L10 GaTi was studied in r²SCAN, where its spin polarization of the current (negative for minority spin) equals 0.0 %.

Within HSE, MgI2 (Pnnm) is found to have a calculated bandgap of 3.6 eV.

Within r2SCAN+U, Cr2Pb3O8 (C2/c) is found to have an atomic volume of 15 Å3/atom.

Within r²SCAN, VTiAs2 (P-3m1) is found to have a largest local moment of 1.85 μB, a saturation magnetic polarisation Js of 0.00 T, an absolute DOS spin polarization at EF of 0.0 % and an energy gain of the FM state over the most stable alternative spin configuration of -115 meV per magnetic atom.